formula; case; functional; remark; base-10 logarithm of the forward reaction rate constant in s⁻¹ at 200 °C; base-10 logarithm of the forward reaction rate constant in s⁻¹ at 300 °C; base-10 logarithm of the forward reaction rate constant in s⁻¹ at 400 °C; log10 of the reverse rate constant in s⁻¹ at 300 °C, per site at unit coverages
the reaction cyclo[C(CC)CHCHCCHCH]* → cyclo[C(CC)CCHCCHCH]* + H* on Ru(10-11); -; harmonic transition-state theory on optB88-vdW//rev-vdW-DF2; the same calculation in rev-vdW-DF2 missed its lab check on barriers; 5.8; 7.1; 8.1; 7.6
reaction SiN(C(CH3)(NCH3))(CH3)* → Me-amd* + Si* on Sc/Si-terminated ScSi(010) (axes c < a < b); Me-amd: N,N'-dimethylacetamidinate; harmonic transition-state theory on r2SCAN+rVV10//rev-vdW-DF2; "the same calculation in rev-vdW-DF2 missed its lab check on barriers; the program warned about an electronic state"; 11.7; 11.9; 12.0; 0.1
the reaction SiCl2I* → SiCl2* + I* on Si-terminated CoSi2(111); -; harmonic transition-state theory on r2SCAN+rVV10//rev-vdW-DF2; the same calculation in rev-vdW-DF2 missed its lab check on barriers; 13.0; 12.9; 12.8; 7.4
reaction AlCpCl* → AlCl* + (Cp)* on Al/Rh-terminated RhAl(110); -; harmonic transition-state theory on rev-vdW-DF2; this method missed its lab check on barriers; 10.4; 11.0; 11.3; 10.4